Computed values

reaction Mo((CH3)3CN)2Cl2* + Si* → Mo((CH3)3CN)2Cl* + SiCl* on Mo(110) precovered with 11.4 Si per nm², 1.75 nm² cell
functional: RPBE//rev-vdW-DF2
remark: the surface itself rearranges; the clean surface's cell may differ in width
difference in gas-referenced transition-state energy between the covered and clean surfaces (covered − clean): 1.98 eV

a shorted capacitor of polar (Pca21) Hf0.5Zr0.5O2 (001) between Mo(110) electrodes, 8 cation planes thick, ordered alloy, bcc Mo strained to fit the film, abrupt single-domain model, polarization counted from cubic fluorite, with Sc in place of all the outermost cations and 1/2 O removed for each outermost cation at its top interface, polarized toward the top interface, planes counted from the interface that the polarization points away from
functional: r²SCAN+rVV10
remark: not checked against measurements; the film became distorted at an interface
average Bader charge of the cations in cation plane 7: 2.65 e
average Bader charge of the cations in cation plane 8: 1.90 e